Simulation summary

Co (Fm-3m), Cu-C pair (Cu on Co's site and interstitial C), 108-site supercell, 3.95 Å apart, sharing 1 host neighbour, C beside 6 Co by RPBE on rescaled r2SCAN geometries (remark: not checked against measurements) → pair binding energy (positive when binding is favorable) -0.010 eV
Ru (P63/mmc), H-N pair (interstitial H and interstitial N), 96-site supercell by PBEsol on rescaled r2SCAN geometries (remark: not checked against measurements) → maximum binding energy among the configurations examined (attraction positive) 0.008 eV
Cd adatom on free-standing O-doped 1H-WS₂ monolayer (one upper-face S replaced by O) by rev-vdW-DF2 on r2SCAN+rVV10 geometries (remark: the same calculation in r2SCAN+rVV10 missed its lab check) → binding strength at the deepest site, measured from the isolated atom (positive if bound) 0.27 eV, energy of the transition state for crossing the sheet, with the free atom as zero 8.40 eV, energy relative to an adatom on the pristine sheet at its deepest site -0.11 eV, energy of the penetration transition state referenced to the adatom on the pristine sheet 8.56 eV
single Ca atom on freestanding 1T-PtSe₂ monolayer with two Se vacancies at nearest sites on opposite faces by RPBE on r2SCAN+rVV10 geometries (remark: the same calculation in r2SCAN+rVV10 missed its lab check) → binding strength at the deepest site, measured from the isolated atom (positive if bound) 3.94 eV, energy of the transition state for crossing the sheet, with the free atom as zero -2.42 eV, energy relative to an adatom on the pristine sheet at its deepest site -2.04 eV, energy of the penetration transition state referenced to the adatom on the pristine sheet -0.52 eV
isolated Pb atom on defective free-standing ML 1T-HfS₂ (one V_S, upper S sublayer) by r2SCAN+rVV10 (remark: this method missed its lab check) → binding strength at the deepest site, measured from the isolated atom (positive if bound) 2.92 eV, energy of the transition state for crossing the sheet, with the free atom as zero 1.79 eV, lowest-energy-site energy with respect to bulk lead 0.18 eV, E_f of the penetration transition state (μ_Pb = bulk Pb) 4.89 eV, energy relative to an adatom on the pristine sheet at its deepest site -1.08 eV, energy of the penetration transition state referenced to the adatom on the pristine sheet 3.63 eV
one Re atom on free-standing graphene with a divacancy rebuilt as three pentagons and three heptagons by RPBE on r2SCAN+rVV10 geometries (remark: the same calculation in r2SCAN+rVV10 missed its lab check) → binding strength at the deepest site, measured from the isolated atom (positive if bound) 1.19 eV, energy of the transition state for crossing the sheet, with the free atom as zero 0.75 eV, energy relative to an adatom on the pristine sheet at its deepest site -1.74 eV, energy of the penetration transition state referenced to the adatom on the pristine sheet 0.20 eV
one Cs atom on free-standing monolayer 1H-WSe2 with two neighbouring Se vacancies in the upper face by r2SCAN+rVV10 (remark: this method missed its lab check) → binding strength at the deepest site, measured from the isolated atom (positive if bound) 2.75 eV, energy of the transition state for crossing the sheet, with the free atom as zero 7.34 eV, lowest-energy-site energy with respect to bulk cesium -1.97 eV, E_f of the penetration transition state (μ_Cs = bulk Cs) 8.12 eV, energy relative to an adatom on the pristine sheet at its deepest site -1.29 eV, energy of the penetration transition state referenced to the adatom on the pristine sheet 8.80 eV
one N atom on free-standing monolayer h-BN with a four-atom hole (one N and its three neighbours) whose 6 rim atoms are replaced by O by HSE06-D3(BJ) on r2SCAN+rVV10 geometries (remark: barely checked against measurements; a lower state that displaces an atom of the sheet isn't counted) → energy released on binding the free atom at its most stable site 0.08 eV, E(adsorbed) − E(sheet) − ½E(N₂), deepest site 4.79 eV, deepest-site energy referenced to an adatom on the defect-free sheet 0.12 eV
Mo (Im3̄m), interstitial C paired with interstitial O, supercell of 108 sites, pair distance 3.79 Å, 1 shared host neighbour, C with 6 and O with 5 neighbouring Mo by RPBE on rescaled r2SCAN geometries (remark: not checked against measurements; the interaction reaches far, so further shells and periodic images may matter) → pair binding energy (positive when binding is favorable) 0.421 eV
Sr adatom on a free-standing 1H-MoSe₂ monolayer containing a single top-layer Se vacancy by RPBE on r2SCAN+rVV10 geometries (remark: the same calculation in r2SCAN+rVV10 missed its lab check) → binding strength at the deepest site, measured from the isolated atom (positive if bound) 2.81 eV, energy of the transition state for crossing the sheet, with the free atom as zero 3.89 eV, energy relative to an adatom on the pristine sheet at its deepest site -2.40 eV, energy of the penetration transition state referenced to the adatom on the pristine sheet 4.30 eV
Zr adatom on a free-standing 1H-WS₂ monolayer with a nearest-neighbour S divacancy in the top layer by HSE06+rVV10 on r2SCAN+rVV10 geometries (remark: the same calculation in r2SCAN+rVV10 missed its lab check) → binding strength at the deepest site, measured from the isolated atom (positive if bound) 6.86 eV, energy of the transition state for crossing the sheet, with the free atom as zero -1.92 eV, energy relative to an adatom on the pristine sheet at its deepest site -4.51 eV, energy of the penetration transition state referenced to the adatom on the pristine sheet 0.42 eV
one Cr atom on free-standing monolayer 1T-SnS2 with two S vacancies, one in each face and as close as they can be by RPBE on r2SCAN+rVV10 geometries (remark: the same calculation in r2SCAN+rVV10 missed its lab check; a lower state that displaces an atom of the sheet isn't counted) → binding strength at the deepest site, measured from the isolated atom (positive if bound) 3.01 eV, energy relative to an adatom on the pristine sheet at its deepest site -0.09 eV
Cu (Fm3̄m), Ir_Cu + H_i defect complex, supercell of 108 sites, pair distance 4.00 Å, 1 shared host neighbour, H with 6 neighbouring Cu by RPBE on rescaled r2SCAN geometries (remark: not checked against measurements) → pair binding energy (positive when binding is favorable) 0.037 eV
NiSi (Pnma), Pt_Ni + H_i defect complex, MnP structure type, 96-site supercell model, r = 2.18 Å, 1 common host neighbor, H next to 2 Ni and 2 Si by RPBE on rescaled r2SCAN geometries (remark: not checked against measurements) → pair binding energy (positive when binding is favorable) -0.201 eV
free-standing graphene with a divacancy and a single Se atom by r2SCAN+rVV10 (remark: barely checked against measurements) → energy released on binding the free atom at its most stable site 4.92 eV
one vanadium atom on an unsupported 1T-phase TiS₂ monolayer with one sulfur vacancy on the upper side by HSE06+rVV10 on r2SCAN+rVV10 geometries (remark: the same calculation in r2SCAN+rVV10 missed its lab check; a lower state that displaces an atom of the sheet isn't counted) → binding strength at the deepest site, measured from the isolated atom (positive if bound) 4.10 eV, energy relative to an adatom on the pristine sheet at its deepest site -0.03 eV